The band of the skeletal bend at N bonded to two C and Hf (mixed with the skeletal bend at Hf bonded to N and four O; one mode per cell) at the reacting site after the step O-H* + (O)2Hf(NEtMe)2* → (O)3Hf(NEtMe)* + HNEtMe (earlier: Hf(NEtMe)4 binds at O-H and loses NEtMe as HNEtMe, then the grafted group loses NEtMe as HNEtMe to another O-H) on a-SiO2 surface at a coverage of 4.1 OH/nm² (1.5 nm² surface cell) was studied in rev-vdW-DF2 (remark: not checked against measurements; one small patch, and a learned potential made the glass; the product may have lower forms), where its absolute IR intensity A per cell (E-field perpendicular to the surface) equals 1.1 km/mol.
Within GGA-PBEsol, the band of the torsion of OH bonded to Hf (mixed with the motion of the slab's own bonds; one mode per cell) at the reacting site before the step O-H* + TaCl5 → O-TaCl4* + HCl on hydroxylated (-111) surface of monoclinic HfO2 with 2.3 terminal OH/nm² and 2.3 bridging OH/nm² (1.3 nm² surface cell) (remark: not checked against measurements; less sure, as it couples to atoms that were held; rough, from few k-points) is found to have an in-plane IR intensity per cell (x + y) of 200 km/mol.